DFT results

We ran vdW-DF-cx on a neutral Zn-on-Pd antisite in Mg3PtPd2Zn3 (space group P-62m) (27-atom cell, from the pure elements) (remark: doubtful: it includes the strain energy of another functional's geometry) and found that its energy of formation is 1.15 eV.
When a neutral gallium monovacancy (6-fold site) in Ga₅ZnO₈ (space group I-4m2) (28-atom supercell, referenced to the pure elements) is calculated with HSE06 (remark: doubtful: it includes the strain energy of another functional's geometry), the energy of formation is 2.14 eV.
We ran PBEsol on a neutral magnesium antisite on the aluminum site (site 2 of 3) in Al₄Au₃MgCa₂ (space group P-4m2) (30-atom supercell, referenced to the pure elements) and found that its energy of formation is 0.27 eV.
When a neutral arsenic monovacancy (site 3 of 3) in Pt₃MnLa₂As₄ (space group P-4m2) (30-atom supercell, referenced to the pure elements) is calculated with r2SCAN (remark: not the ground state), the energy of formation is 2.44 eV.
When the neutral hydrogen interstitial in Ti₄La₃O₁₂ (space group Amm2) (38-atom supercell, referenced to the pure elements) is calculated with WC (remark: doubtful: it includes the strain energy of another functional's geometry), the energy of formation is 0.26 eV.
When a neutral phosphorus antisite on the indium site (site 4 of 6) in Al₂In₆P₇Sb (space group R3m) (48-atom supercell, referenced to the pure elements) is calculated with r²SCAN+D3(BJ)-ATM, the energy of formation is 1.07 eV.
We ran r²SCAN+SOC on a neutral native lanthanum interstitial in Rh₃La₄ (space group I-43d) (28-atom cell, Rh-rich growth conditions) (remark: doubtful: it includes the strain energy of another functional's geometry) and found that its energy of formation is 3.40 eV.
When the neutral nitrogen interstitial in In₂Ni₆C (space group P4/mmm) (36-atom supercell, referenced to the pure elements) is calculated with MS1 (remark: doubtful: it includes the strain energy of another functional's geometry), the energy of formation is 2.08 eV.
We ran PET-OMAD-S (machine-learned potential) on a neutral Se vacancy in Pd7AgSe2 (space group I4/mmm) (30-atom cell, from the pure elements) and found that its energy of formation is 1.90 eV.
When the neutral hydrogen interstitial in Nb₅B₂As (space group Fmmm) (32-atom supercell, referenced to the pure elements) is calculated with r²SCAN+rVV10, the energy of formation is -0.60 eV.
When a neutral tin monovacancy in SnPd₂Sc₂ (space group R-3m) (35-atom supercell, referenced to the pure elements) is calculated with PET-OMAD-S (machine-learned potential), the energy of formation is 3.04 eV.
We ran LDA on the neutral hydrogen interstitial in SnZn₈Mg₃ (space group P3m1) (36-atom supercell, referenced to the pure elements) (remark: doubtful: it includes the strain energy of another functional's geometry) and found that its energy of formation is 0.36 eV.
When a neutral niobium antisite on the tantalum site in Ru₆NbTa₂Ti₃ (space group I4/mmm) (24-atom supercell, referenced to the pure elements) is calculated with HSE06 (remark: doubtful: it includes the strain energy of another functional's geometry), the energy of formation is 0.34 eV.
When a neutral S vacancy (site 4 of 4) in Cu4MnSi2S7 (space group P1) (28-atom cell, from the pure elements) is calculated with AM05 (remark: doubtful: it includes the strain energy of another functional's geometry), the energy of formation is 2.71 eV.
When a neutral gallium monovacancy in Ga₂LaGe₂ (space group P-3m1) (30-atom supercell, referenced to the pure elements) is calculated with PET-OMat-S (machine-learned potential), the energy of formation is 1.11 eV.
We ran r2SCAN on a neutral aluminum antisite on the silver site in Al₂AgCo (space group Fm-3m) (32-atom supercell, referenced to the pure elements) and found that its energy of formation is -0.31 eV.
We ran PET-OMat-S (machine-learned potential) on a neutral manganese antisite on the hafnium site in Pd₉MnHf₂ (space group P4/mmm) (24-atom supercell, referenced to the pure elements) and found that its energy of formation is 2.67 eV.
We ran PBEsol on a neutral Nb vacancy in Nb2Pt9Au (space group P4/mmm) (24-atom cell, from the pure elements) and found that its energy of formation is 3.71 eV.
When a neutral indium monovacancy in In₂Pd₇Sr₃ (space group C2/m) (36-atom supercell, referenced to the pure elements) is calculated with HSE06 (remark: doubtful: it includes the strain energy of another functional's geometry), the energy of formation is 1.27 eV.
We ran PBEsol on a neutral native sulfur interstitial in Zn₅CdS₅Se (space group Cm) (36-atom supercell, referenced to the pure elements) (remark: doubtful: it relaxed to a cell whose proportions differ from the given one's by over 8%) and found that its energy of formation is 1.69 eV.
We ran r2SCAN on a neutral titanium antisite on the germanium site in Mo₃Ti₃Ge₂Si (space group P31m) (27-atom supercell, referenced to the pure elements) and found that its energy of formation is 1.91 eV.
We ran LDA on a neutral aluminum monovacancy in a sheet of copper aluminum ditelluride (36-atom supercell, referenced to the pure elements) (remark: doubtful: it includes the strain energy of another functional's geometry) and found that its energy of formation is 2.05 eV.
When a neutral rhodium monovacancy (site 2 of 2) in AuRh₂Ba₅ (space group Fmmm) (32-atom supercell, referenced to the pure elements) is calculated with r2SCAN, the energy of formation is 0.67 eV.
We ran HSE06 on a neutral nickel monovacancy in NiPdLaSb₂ (space group P4/nmm) (30-atom supercell, referenced to the pure elements) (remark: doubtful: it includes the strain energy of another functional's geometry) and found that its energy of formation is 0.86 eV.
When a neutral platinum monovacancy (site 3 of 3) in ZnPt₃La₄ (space group Pmm2) (32-atom supercell, referenced to the pure elements) is calculated with PBEsol, the energy of formation is 2.70 eV.
When a neutral Y vacancy in YInAl2N4 (space group I-4) (40-atom cell, from the pure elements) is calculated with PBEsol, the energy of formation is 8.76 eV.
We ran MACE-MPA-0 (machine-learned potential) on the neutral nitrogen interstitial in Ga₂FeZr₆ (space group P-62m) (27-atom supercell, referenced to the pure elements) and found that its energy of formation is -2.89 eV.
When a neutral zinc antisite on the germanium site (site 3 of 3) in GaZn₃Ca₂Ge₄ (space group P-4m2) (30-atom supercell, referenced to the pure elements) is calculated with MACE-MPA-0 (machine-learned potential), the energy of formation is 0.12 eV.
When a neutral iron monovacancy (next to 4 Fe and 8 Mn) in Fe₃Mn₅ (space group Cmmm) (32-atom cell, Mn-rich growth conditions) is calculated with r2SCAN (remark: doubtful: the cell may not be fully relaxed), the energy of formation is 2.06 eV.
When a neutral Au-on-Sn antisite in Pt6AuSn (space group P4/mmm) (32-atom cell, from the pure elements) is calculated with PBEsol, the energy of formation is 1.63 eV.
We ran LDA on a neutral Ga vacancy (site 1 of 3) in GaS (space group C2/m) (36-atom cell, S-rich) (remark: doubtful: it includes the strain energy of another functional's geometry) and found that its energy of formation is 1.93 eV.
We ran HSE06 on a neutral tantalum monovacancy in WTaSi₄ (space group C2/m) (36-atom supercell, referenced to the pure elements) (remark: doubtful: it includes the strain energy of another functional's geometry) and found that its energy of formation is 4.74 eV.